formula	symmetry	method	result
MgPt₃(SO₄)₆	R3, No. 146	DFT-r2SCAN	valence-band hole effective mass within the ab plane 39 m0
TbErCF2	P3m1	DFT-r2SCAN	valence-band hole effective mass within the ab plane 1.6 m0; hole effective mass along the c axis 15 m0
C₅H₄N₂O₅Pb	P2₁/c, No. 14	r2SCAN+rVV10	hole eff. mass (2° from a) 2.7 m0; hole effective mass at 2 degrees from the direction perpendicular to the ab plane 14 m0; hole effective mass along [010] 16 m0
C9H12N2O5	P21	r2SCAN+rVV10	hole eff. mass (3° from a) 12 m0; hole effective mass along [010] 13 m0
Sr₅W₂N₇	P1̄, No. 2	DFT-r2SCAN	hole eff. mass (13° from a) 7.3 m0; hole effective mass m_h* at 15° from [010] 16 m0; hole effective mass at 12 degrees from the direction perpendicular to the ab plane 36 m0
MgNiP₂O₇	P1̄, No. 2	r2SCAN+U	hole effective mass along a direction 6° from [111] 7.5 m0; hole effective mass along a direction 27° from [11̄1̄] 13 m0; hole effective mass along a direction 2° from [011̄] 24 m0
Cs₂TlBiO₄	I4̄, No. 82	DFT-r2SCAN	valence-band hole effective mass within the ab plane 1.8 m0; hole effective mass along the c axis 0.65 m0
benitoite-type TlGe₃TaO₉	-	DFT-r2SCAN	valence-band hole effective mass within the ab plane 4.5 m0; hole effective mass along the c axis 5.2 m0
K₃LiSe₂	Ibam, No. 72	r2SCAN+rVV10	hole effective mass along the c axis 1.7 m0; hole effective mass along the a axis 17 m0; hole effective mass along [010] 27 m0
CuNi₂TeO₆	P1, No. 1	r2SCAN+U	hole effective mass along a direction 19° from [11̄0] 2.9 m0; hole eff. mass (18° from a) 6.9 m0; hole effective mass at 15 degrees from the direction perpendicular to the ab plane 9.4 m0
Ag₃In₂GaSe₆	C2, No. 5	r2SCAN+rVV10	hole effective mass along [010] 0.35 m0; hole eff. mass (17° from a) 0.84 m0; hole effective mass at 17 degrees from the direction perpendicular to the ab plane 0.85 m0
CsAgZnS2	Cmme	r2SCAN+rVV10	hole effective mass along the a axis 0.43 m0; hole effective mass along [010] 1.7 m0; hole effective mass along the c axis 3.9 m0
BaPdF₅	P1̄, No. 2	DFT-r2SCAN	hole effective mass along a direction 4° from [101] 1.4 m0; hole eff. mass (23° from a) 11 m0; effective hole mass at 7 degrees from the direction perpendicular to the a–c plane 45 m0
HfVO₄	C2/m, No. 12	r2SCAN+U	hole effective mass along [010] 2.6 m0; hole effective mass along the a axis 3.8 m0
K₂Mn₃O₇	P1̄, No. 2	r2SCAN+U	hole effective mass along a direction 6° from [110] 9.8 m0; hole effective mass at 7 degrees from the direction perpendicular to the ab plane 13 m0
Rb₂LiPbBr₅	Cmc2₁, No. 36	r2SCAN+rVV10	hole effective mass along [010] 0.91 m0; hole effective mass along the a axis 2.0 m0; hole effective mass along the c axis 3.4 m0
Tl5BiSe4	C2/m	r2SCAN+rVV10	hole effective mass along [010] 0.30 m0; hole effective mass at 4 degrees from the direction perpendicular to the ab plane 0.32 m0; hole eff. mass (4° from a) 1.8 m0
Li2CdGeS4	Pmn21	DFT-r2SCAN	hole effective mass along the a axis 0.73 m0; hole effective mass along the c axis 3.3 m0; hole effective mass along [010] 5.2 m0
KRuHCl₆	P1̄, No. 2	r2SCAN+rVV10	hole effective mass m_h* at 11° from [010] 5.4 m0; hole effective mass along a direction 19° from [111] 12 m0
KGaPu₂Cl₈	P2/m, No. 10	r2SCAN+rVV10	hole effective mass along [010] 5.7 m0; effective mass of holes at 19° to the c-axis 7.4 m0; hole mass 19° off the bc-plane normal 25 m0
Sr₄FeOsO₈	Cmmm, No. 65	r2SCAN+U	hole effective mass along the c axis 1.1 m0; hole effective mass along the a axis 2.3 m0
Fr₂PbF₈	C2/m, No. 12	DFT-r2SCAN	hole effective mass at 28 degrees from the direction perpendicular to the ab plane 6.2 m0; hole effective mass along [010] 9.1 m0; hole effective mass along a direction 8° from [101̄] 47 m0
K₃Sb	P6₃/mmc, No. 194	r2SCAN+rVV10	valence-band hole effective mass within the ab plane 6.0 m0; hole effective mass along the c axis 2.7 m0
K3La2ScS6	C2/m	r2SCAN+rVV10	hole effective mass along the a axis 1.0 m0; hole effective mass along [010] 1.0 m0; effective hole mass along the ab-plane normal 4.2 m0